DFT results

amorphous InGaZnO4 (a-InGaZnO4), O atom (neighbours Ga at 1.89 Å (which has 4 O), Ga at 1.91 Å (5 O), Zn at 2.02 Å (4 O); 2.48 Å from the defect) at interstitial H (charge -1; as H on metal; nearest metals Zn at 1.6 Å, Ga at 1.7 Å, Zn at 3.0 Å, Zn at 3.2 Å and Ga at 3.3 Å) / LAK ΔSCF on r2SCAN geometries (remark: not checked against measurements; a learned potential made the glass; usually not the lowest form at this charge; without the cell's charged background, about 0.2 eV higher per unit of positive charge) / O 1s core-level shift (CLS) from the mean O binding energy in the pristine film -0.08 eV